{"compound": "reaction Ir(cod)(Cp)* → Ir(cyclo[CCH2CH2CHCHCH2CH2CH])(Cp)* + H* on Ir(111) precovered with 1.2 (Cp) per nm²", "system": "1.61 nm² cell, cod: 1,5-cyclooctadiene", "method": "harmonic transition-state theory on r2SCAN+rVV10//rev-vdW-DF2", "remark": "the same calculation in rev-vdW-DF2 missed its lab check on clean surfaces' barriers; may be too fast, as any rise to the separated fragments isn't counted", "log10(k_1/s⁻¹), forward step, T = 200 °C": 7.7, "log10(k_1/s⁻¹), forward step, T = 300 °C": 8.7, "log10(k_1/s⁻¹), forward step, T = 400 °C": 9.3}
{"compound": "h-boron nitride", "space_group": "P63/mmc, No. 194", "system": "nitrogen antisite on the boron site next to a nitrogen antisite on the boron site, at the measured lattice, charge 0, atom: N with 3 N at 1.46 to 1.52 Å, part of the defect", "method": "HSE06 ΔSCF on r2SCAN geometries", "remark": "such values missed their lab check", "N 1s core-level shift (CLS) referenced to the ideal bulk crystal [eV]": 3.63}
{"compound": "zinc-blende GaP", "space_group": "F-43m", "system": "P on Ga's site, charge -1, spin 1/2, about C3v symmetry, nucleus: Ga with 4 P at 2.36 Å, 7.77 Å from the atom with the most spin, mean of 6 alike", "method": "DD-PBE0 on HSE06 geometries", "remark": "the isotropic part lacks core polarization", "isotropic hyperfine parameter a(⁶⁹Ga) [MHz]": 50.2, "dipolar hyperfine coupling T(⁶⁹Ga) (A∥ = A_iso + 2T) [MHz]": 1.07}
{"compound": "oxygen vacancy (V_O) close to the interface of SnO(001) with amorphous Al2O3", "system": "2.8 Å inside the SnO layer from interface no. 2, 4-fold Sn coordination", "method": "HSE06+D3(BJ)", "remark": "one site in one model; one charge is only metastable; not converged with the cell's size; this method missed its lab check; includes rebonding", "defect transition level above the valence band of SnO for charge +2 → +1, without lattice relaxation after the transition [eV]": 0.62, "Franck-Condon relaxation energy in charge state +1 after the vertical transition from +2 [eV]": 0.75, "defect transition level above the valence band of SnO for charge +1 → +2, without lattice relaxation after the transition [eV]": -0.51, "Franck-Condon relaxation energy in charge state +2 after the vertical transition from +1 [eV]": 0.38, "1D configuration coordinate offset ΔQ, charge states +2/+1 [amu^½ Å]": 11.9}
{"compound": "amorphous phase of In-Ga-Zn-O with 3:1:1 cation stoichiometry", "system": "16 non-hydroxyl O atoms (those within 4 Å of the defect) at an O vacancy holding two H (charge +2; as one H on metal and a hydroxyl; the missing O was bonded to 1 In and 2 Ga; nearest metals Ga at 1.9 Å, Ga at 2.2 Å, In at 2.8 Å, In at 3.4 Å and In at 3.5 Å)", "method": "r²SCAN", "remark": "not checked against measurements; a learned potential made the glass; without the cell's charged background, about 0.2 eV higher per unit of positive charge", "mean O 1s ΔBE (initial state, same atoms, defective minus defect-free) [eV]": 0.19}
{"compound": "ZrO2 (zirconia)", "space_group": "Pca21, No. 29", "system": "polar orthorhombic, shortest axis b and longest a, tensile loading along [100] with the other five stress components relaxed", "method": "r²SCAN", "remark": "this method missed its lab check; the functionals may not fail in the same way", "theoretical tensile strength, taken at the first true-stress peak [GPa]": 9.79, "ratio of theoretical strength to Young's modulus (σ_th/E)": 0.033}
{"compound": "complex of added H and an O dangling bond (two Hf nearest neighbors) in the vicinity of the a-HfO2/single-layer MoS2 interface", "system": "1.5 Å into the a-HfO2 from interface 2", "method": "HSE06+D3(BJ)", "remark": "one site in one model", "net spin magnetic moment in charge state 0 [μ_B]": 0.00}
{"compound": "fluorine in-diffusion at the Si/Ti-terminated C54-TiSi2(131) surface", "system": "axes a < b < c, the most weakly bound atom of an adsorbed layer of 9.5 F atoms/nm² (7 per cell), with the others left on the surface, from its most stable site on the surface to that up to 2.15 Å deep", "method": "BEEF-vdW + harmonic transition-state theory on rescaled rev-vdW-DF2 geometries and vibrations", "remark": "not checked against measurements; metastable, as a structure with a displaced host atom lies lower; rough, as the saddle is mainly a motion of other atoms; the saddle leads to a state with another adatom moved", "log10 k (k in s⁻¹) at 200 °C": -23.1, "log10 k (k in s⁻¹) at 300 °C": -16.9, "log10 k (k in s⁻¹) at 400 °C": -12.5}